Calculated properties

[r²SCAN] NdCo4B4 [P42/n]: net moment without 4f moments = 0.00 μB per formula unit
[r²SCAN] TlBa2PrCu2O7 [P4/mmm]: net moment without 4f moments = 0.00 μB per formula unit
[r²SCAN+U] Sr2Pb2SmCu3O8 [P4/mmm, #123]: net moment without 4f moments = 0.00 μB per formula unit
[r²SCAN] SmCr2Si2 [I4/mmm, #139]: net moment without 4f moments = 0.00 μB per formula unit
[r²SCAN] Tm2Co12P7 [P-6]: net moment without 4f moments = 6.46 μB per formula unit, magnetisation without 4f moments = 0.31 T, spin polarisation at Fermi level percent without 4f moments = 27
[r²SCAN] TbFe6Ga6 [Immm, #71]: net moment without 4f moments = 13.11 μB per formula unit, magnetisation without 4f moments = 0.83 T, spin polarisation at Fermi level percent without 4f moments = 45
[r²SCAN+U] Sr2HoMoO6 [P21/c]: net moment without 4f moments = 1 μB per formula unit, magnetisation without 4f moments = 0.084 T
[r²SCAN] DyCoC [P42/mmc]: net moment without 4f moments = 0.00 μB per formula unit